Computed values

When gaseous InCl3(NH3)⁻ (doublet, anion of: amminetrichloroindium) is calculated with ωB97X-D3(BJ), the stockholder (Hirshfeld) charge on In is 0.27 e, the Hirshfeld charge on each Cl atom is -0.46 e, the Hirshfeld charge on the NH3 ligand is 0.12 e, the Hirshfeld spin population on the In atom is 0.61, the integrated spin density on each Cl atom (Hirshfeld partitioning) is 0.13 and the net Hirshfeld spin of the NH3 fragment is 0.00.
When the reaction O-H* + RuCpEt(CO)2 → O-RuEt(CO)2* + CpH (RuCpEt(CO)2 = dicarbonyl(cyclopentadienyl)(ethyl)ruthenium) on methylated amorphous SiO2 with 2.8 Si-CH3/nm² and 1.4 OH/nm² (model of SiOCH) (A = 1.45 nm², P = 10 Pa) is calculated with transition-state theory on r²SCAN+rVV10 (remark: this method missed its lab check on sticking probabilities; one patch of a glass that a learned potential made; the slab may have a lower form), the log10 of the site-normalised net rate (s⁻¹) at 150 °C, parallel reactions not considered is -10.8, the log10 of the site-normalised net rate (s⁻¹) at 250 °C, parallel reactions not considered is -8.1, the log10 of the site-normalised net rate (s⁻¹) at 350 °C, parallel reactions not considered is -6.3 and the log10 of the site-normalised net rate (s⁻¹) at 450 °C, parallel reactions not considered is -5.2.
When an O atom (bonded to 3 In and 1 Zn at 2.04 to 2.34 Å) in amorphous In-Zn oxide (In:Zn = 1:1) (defect-free, quenched sample 1) is calculated with LAK on r²SCAN geometries (remark: such values missed their lab check; a learned potential made the glass), the oxygen-17 quadrupolar coupling C_Q is 3.61 MHz.
We ran LAK with a full core hole on r²SCAN geometries on the O atom (of those within 4 Å) whose 1s level changes most at an O vacancy (charge +2) in amorphous phase of In-Ga-Zn-O with 5:1:3 cation stoichiometry (remark: such values missed their lab check; a learned potential made the glass; some sites aren't minima in HSE06; some sites include a lasting rearrangement of the glass) and found that its 16-site mean of the normalised first moment M1/M0 of the O K-edge XAS (528–548 eV integration window, 1 eV broadening, calibrated against the measured ZnO peak) is 538.32 eV, its min E_centroid across 16 sites for O K-edge XAS (528–548 eV, 1 eV broadening, calibrated on the measured ZnO peak) is 537.86 eV, its O K-edge absorption centroid (528–548 eV, 1 eV broadening, calibrated to the measured ZnO peak, maximum over 16 sites) is 538.72 eV, its 1-standard-deviation spread in the center of gravity of the O K-edge absorption spectrum over 16 sites is 0.27 eV, its center of gravity of the O K-edge absorption between 528 and 548 eV, averaged over the 3 sites with 2 In and 2 Zn nearest neighbors (1 eV broadening, calibrated against the experimental ZnO peak) is 538.40 eV and its center of gravity of the O K-edge absorption between 528 and 548 eV, averaged over the 4 sites with 3 In and 1 Zn nearest neighbors (1 eV broadening, calibrated against the experimental ZnO peak) is 538.13 eV.
We ran TASK on V_Si near the interface of SiO2 on the polar faces of 4H-SiC (4H-SiC(0001) Si face against SiO2, interface 1, 5.8 Å into the 4H-SiC, 4 C nearest neighbours) (remark: one site in one model; a metastable level in HSE06; the same calculation in HSE06 missed its lab check) and found that its E(-1/-2) − EV in terms of the 4H-SiC valence band edge is 2.00 eV.
We ran PBE0-D3(BJ) on r²SCAN+rVV10 geometries on one He atom in hydrogenated amorphous silicon carbonitride (SiCN:H) with 21% H (modelled as Si46N32C26H28) (at one cell's bottleneck, in a ring of 8 Si, 4 C and 4 N atoms, centred 1.65 Å from the nearest atom of the undisturbed glass, closest contact He to H 1.86 Å) (remark: not checked against measurements; the glass is a bond-switching model) and found that its permeation barrier (highest point on the lowest-barrier path through the glass, relative to the free gas) is 0.42 eV and its activation energy for diffusion, from the most stable site to the top of the easiest path through the glass is 0.47 eV.
When As on Mg's site in MgAl2O4 spinel in Fd-3m is calculated with r²SCAN with HSE06 band edges (remark: an unsure finite-size correction), the zero-phonon line for electron capture in charge state +3 is 4.23 eV, the lattice relaxation energy for electron capture by the +3 charge state is 2.13 eV, the average phonon energy for electron capture in charge state +3 is 89 meV, the Huang–Rhys factor S (lower bound, electron capture, q = +3) is 24.0, the classical barrier for electron capture by multiphonon emission at a center of charge +3 is 0.52 eV and the emission FWHM at 300 K for electron capture in charge state +3 is 1.06 eV.
We ran B2GP-PLYP-D3(BJ)//ωB97X-D3(BJ) on the gas-phase dissociative electron attachment e⁻ + BCl2(NHMe) → BCl2 + NHMe⁻ (remark: not checked against measurements) and found that its reaction threshold energy from thermochemistry at 0 K is 5.21 eV.
When an O atom (bonded to 1 In and 2 Zn; 2.84 Å from the defect) at an O vacancy holding two H (charge +2; as one H on metal and a hydroxyl; the missing O was bonded to 1 Ga and 2 Zn; nearest metals Ga at 1.8 Å, Zn at 2.5 Å, Zn at 2.8 Å, In at 3.1 Å and Ga at 3.7 Å) in amorphous InGaZnO4 with a low mass density of 4.75 g cm⁻³ is calculated with r2SCAN (remark: such values missed their lab check; a learned potential made the glass), the oxygen-17 quadrupolar coupling C_Q is 4.93 MHz and the electric field gradient asymmetry parameter is 0.48.
We ran harmonic transition-state theory on RPBE//rev-vdW-DF2 on ZnCl* → Zn* + Cl* on Cu(111) and found that its log10 of the forward rate coefficient in s⁻¹ at 200 °C is 5.8, its log10 of the forward rate coefficient in s⁻¹ at 300 °C is 6.9, its log10 of the forward rate coefficient in s⁻¹ at 400 °C is 7.7 and its log10(k_rev/s⁻¹) at 300 °C, per site at unit coverages is 12.6.
We ran a collision-limit estimate on r²SCAN-D4//PBE0-D3(BJ) on the gas-phase reaction [La(NCO)3]2 → 2 La(NCO)3 (remark: not checked against measurements; the dimer is a loose pair) and found that its upper bound on log10(k∞/s⁻¹) at 200 °C is -6.4, its upper bound on log10(k∞/s⁻¹) at 300 °C is -1.7 and its upper bound on log10(k∞/s⁻¹) at 400 °C is 1.6.
When a P atom (in ClP; bonded to Cl, and to 3 Ir of the surface) of reacted PCl3 (split into ClP (on Ir) and 2 × Cl (on Ir)) on pristine Ir(111) (adsorbed at a surface density of 0.98 × 10¹⁴ per cm²) is calculated with r²SCAN+rVV10 (remark: other products may be lower), the P-Cl bond distance is 2.03 angstrom, the min. P-Ir bond length (to surface) is 2.23 angstrom, the longest P–Ir bond length to the surface is 2.24 angstrom and the Δz above the uppermost heavy atom of the adsorbate-free surface is 1.6 angstrom.
When the initial uptake of (2,4-dimethylpentadienyl)(ethylcyclopentadienyl)ruthenium after the inhibitor 3-hexyne (100 Pa; a full layer wherever it stays) on clean Ru(0001) vs. SiOCH modelled as methylated a-SiO2 with 2.8 Si-CH3/nm² and 1.4 OH/nm² (precursor gas at 10 Pa) is calculated with transition-state theory on rev-vdW-DF2//r²SCAN+rVV10 (no better than guessing on published processes) (remark: this method missed its lab check on sticking probabilities; first steps on ideal surfaces, not a film's selectivity; one patch of a glass that a learned potential made; the limits are for a further step that takes 1 s or no time; the slab may have a lower form; this approach missed its lab check on selectivity; uptake on Ru(0001) is rough; uptake on SiOCH may be too low), the lower limit of the common logarithm of the Ru(0001)-to-SiOCH uptake-rate ratio at 150 °C is -13.0 and the log10(uptake rate on Ru(0001) / uptake rate on SiOCH) at 150 °C, upper limit is -11.5.
When C on Si's site in diamond cubic Si in Fd-3m (neutral, 1e20 defects/cm³) is calculated with r²SCAN + T-matrix and Boltzmann transport (remark: this method missed its lab check), the mean inverse phonon lifetime at 1 THz from the defect mass difference alone is 0.0084 ns⁻¹, the mean inverse phonon lifetime at 1.5 THz from the defect mass difference alone is 0.044 ns⁻¹, the mean inverse phonon lifetime at 2 THz from the defect mass difference alone is 0.14 ns⁻¹, the mean inverse phonon lifetime at 3 THz from the defect mass difference alone is 0.95 ns⁻¹, the mean inverse phonon lifetime at 4 THz from the defect mass difference alone is 5.6 ns⁻¹ and the mean inverse phonon lifetime at 6 THz from the defect mass difference alone is 22 ns⁻¹.
When gaseous N2H (name: diazenyl radical) is calculated with ωB97M-V//ωB97X-D3(BJ) (remark: the neutral has a lower form), the energy of the relaxed cation relative to the cation at the neutral geometry is -1.18 eV.
When an added carbon atom in amorphous Ta36Si14N50 (in one cell, at the highest saddle of the easiest endless path, with nearby atoms N 1.37, Ta 2.05, Ta 2.15, Ta 2.43 Å away, without zero-point energy) is calculated with r2SCAN (remark: not checked against measurements; for H in metallic glasses such barriers are mostly above the measured ones; a learned potential made the glass), the activation energy of permeation (per atom, from diamond) is 3.33 eV and the activation energy for diffusion Qd is 3.23 eV.